An O atom (bonded to 1 In, 1 Ga and 2 Zn; 3.17 Å from the defect) at an O vacancy holding one H (charge +1; as H on metal; the missing O was bonded to 1 In, 1 Ga and 2 Zn; nearest metals Ga at 1.9 Å, Zn at 2.0 Å, In at 2.1 Å, Zn at 2.6 Å and Ga at 3.5 Å) in melt-quenched amorphous InGaZnO4 (quench rate 270 K/ps) was studied in r²SCAN (remark: not checked against measurements; a learned potential made the glass; without the cell's charged background, about 0.2 eV higher per unit of positive charge; with the core hole its sign may differ), where its initial-state contribution to the O 1s binding energy shift from the average over O atoms in the defect-free film equals -0.03 eV and its change in the atom's initial-state O 1s binding energy on introducing the defect equals 0.08 eV.